Simulation summary

GGA-PBEsol gives the band of the C-C stretch of CH bonded to two C and Ru (mixed with the bend of CH bonded to two C and Ru; the lower in wavenumber of 2 such; 2 modes per cell) at the reacting site before the step O-Ru(EtCp)* + N2H4 → O-Ru(NHNH2)* + EtCpH (earlier: Ru(EtCp)(dmpd) binds at O-H and loses dmpd as Hdmpd; dmpd = 2,4-dimethylpentadienyl) on α-cristobalite SiO$_2$(101) with a single-silanol density of 4.9 nm⁻² (1.6 nm² cell) (remark: such values missed their lab check in r2SCAN+rVV10; another conformer than in r2SCAN+rVV10) an intensity-weighted mean harmonic frequency of 1359 cm-1.

r2SCAN+rVV10 gives the band of the skeletal bend at Si bonded to three F and Mo (mixed with the Mo-F stretch of F bonded to Mo and Si; the higher in wavenumber of 2 such; one mode per cell) at the reacting site before the step F* + SiF3* → SiF4 (earlier: SiF4 dissociates at its bond to F) on Mo(110) (clean) (1.1 nm² cell) (remark: such values missed their lab check in r2SCAN+rVV10) a vibrational frequency in the harmonic approximation of 437 cm-1.

r2SCAN+rVV10 predicts that the band of the symmetric C-H stretch of CH2 bonded to C and N (2 modes per cell) at the reacting site before the step O-H* + O-SiH2(NEt2)* → (O)2SiH2* + HNEt2 (earlier: SiH2(NEt2)2 binds at O-H and loses NEt2 as HNEt2) on amorphous InGaZnO$_4$ surface model (OH coverage = 6.9 nm⁻²) (1.2 nm² cell) (remark: such values missed their lab check in r2SCAN+rVV10; one small patch, and a learned potential made the glass) has an intensity-weighted mean harmonic frequency of 2987 cm-1, an anharmonic wavenumber estimated from a Morse potential of 2857 cm-1 and a harmonic freq. (deuterated, H → D) of 2177 cm-1.

rev-vdW-DF2 gives the band of the O-H stretch of hydrogen-bonded OH bonded to two Hf (the lower in wavenumber of 2 such; one mode per cell) at the reacting site after the step O-H* + O-Hf(OH)3* → (O)2Hf(OH)2* + H2O (earlier: HfCl4 binds at O-H and loses Cl as HCl, then H2O replaces the grafted group's Cl with OH, releasing HCl (three times)) on hydroxylated monoclinic HfO$_2$($\bar{1}$11) slab carrying 2.3 bridging and 2.3 terminal OH groups per square nanometer (1.3 nm² cell) (remark: such values missed their lab check in r2SCAN+rVV10; the product may have lower forms) a vibrational frequency in the harmonic approximation of 2963 cm-1.

r²SCAN gives a H–Te defect pair ($\mathrm{H_{i}}$–$\mathrm{Te_{P}}$) in zincblende GaP (F$\bar{4}$3m, cubic) (charge 0, C3v symmetry, local vibrational mode: the 2nd highest of 2, a bend or wag of H across its bond to Ga, 2-fold degenerate) (remark: the cell may be too small) a vibrational frequency in the harmonic approximation of 813 cm-1, a harmonic mode frequency ω (64-site supercell, Brillouin zone sampled at one point) of 843 cm-1 and an ω$_{harm}$ (defect H → D) of 584 cm-1.

rev-vdW-DF2 gives the band of the scissor of GeH2 bonded to two Ge (one mode per cell) at the reacting site after the step Ge2H6(g) → Ge2H5* + H* (at the two atoms of one dimer (bare Si and bare Ge)) on otherwise H-terminated Si(001)-2×1 (2.4 nm² cell) (remark: the product may have lower forms) a vibrational frequency in the harmonic approximation of 828 cm-1.

rev-vdW-DF2 gives the band of the rock of NH2 bonded to Hf and Si (mixed with the twist of NH2 bonded to Hf and Si; one mode per cell) at the reacting site before the step N-HfCl3* + N2H4 → N-HfCl2(NHNH2)* + HCl (earlier: HfCl4 binds at N-H and loses Cl as HCl) on (0001) surface of β-Si$_3$N$_4$ bearing 6.0 NH$_2$ and 6.0 NH per square nanometer (1.5 nm² cell) (remark: such values missed their lab check in r2SCAN+rVV10; less sure, as it couples to atoms that were held) a vibrational frequency in the harmonic approximation of 831 cm-1.

rev-vdW-DF2 predicts that the band of the bend of CH bonded to two C and Ir (the 2nd highest in wavenumber of 5 such; one mode per cell) at the reacting site after the step RuCp2 → Ru(C5H5)* + C5H5* on Ir(111) (clean) (1.0 nm² cell) (remark: such values missed their lab check in r2SCAN+rVV10; the product may have lower forms) has a vibrational frequency in the harmonic approximation of 1218 cm-1.

r²SCAN predicts that a Mn–B defect pair ($\mathrm{Mn_{Ga}}$–$\mathrm{B_{Ga}}$) in wurtzite GaN (charge +1, C1 symmetry, local vibrational mode: the 6th highest of 10, mostly of atoms other than the defect's B, in a phonon gap) (remark: its lab check passed, but had no case like this) has a vibrational frequency in the harmonic approximation of 505 cm-1.

r2SCAN+rVV10 predicts that the band of the antisymmetric Mo-Cl stretch of Cl bonded to Mo and Ru (one mode per cell) at the reacting site after the step MoCl4* → MoCl3* + Cl* (earlier: MoCl5 dissociates at its bond to Cl) on bare Ru(0001) (1.0 nm² cell) (remark: such values missed their lab check in r2SCAN+rVV10; the product may have lower forms) has a vibrational frequency in the harmonic approximation of 319 cm-1.